DFT results

formula, system, functional, Si-N Wiberg bond order (bond to the leaving group), intrinsic atomic orbital charge on the central Si [e], intrinsic atomic orbital charge on the leaving N [e]
the eighth transition state in the aqueous cleavage of the Si-N bond of Si(NH2)2F-N(SiH3)2 (a cluster model of silicon nitride) by water (helped by NH3), "3 further explicit waters, etchant at 1 mol/L, associative path; at this point: Si-N breaks", ωB97M-V/SMD//B3LYP-D4, 0.17, 1.82, -1.12
third transition state in the aqueous cleavage of the Si-N bond of Si(NHSiH3)(OH)2-NHSiH3 (a cluster model of silicon nitride) by OH⁻ with N(CH3)4⁺, "3 further explicit waters, etchant at 1 mol/L, its parts already together, associative path; at this point: Si-N breaks and H transfer", ωB97M-V/SMD//B3LYP-D4, 0.22, 1.82, -0.95